{"compound": "ScCuP2Se6", "space_group": "P-31c", "method": "r²SCAN+D3(BJ)", "unit-cell edge length a [angstrom]": 6.334, "unit-cell parameter c [angstrom]": 13.26, "volumetric mass density [g/cm3]": 4.643, "⟨dNN⟩ [angstrom]": 2.292}
{"compound": "Ba2CaS3", "space_group": "P-3m1", "system": "at the lattice parameters of Ba2SrS3", "method": "r2SCAN", "Voigt–Reuss–Hill shear modulus [GPa]": 25.55, "Young's modulus (Voigt–Reuss–Hill average) [GPa]": 62.78, "elastic stiffness constant C11 [GPa]": 68.56, "elastic stiffness constant C12 [GPa]": 21.97, "elastic stiffness constant C13 [GPa]": 23.61}